crystal	symmetry	method	result
magnesium orthotitanate	No. 5	r²SCAN	me* at 6° from [101̄] 4.9 m_0; me* at 26° from the ab-plane normal 13 m_0; effective electron mass in the b direction 15 m_0
La₂Mg₁₂Ag₇	No. 174	r²SCAN	shortest Mg–Ag distance 2.71 angstrom; shortest La–Ag distance 3.35 angstrom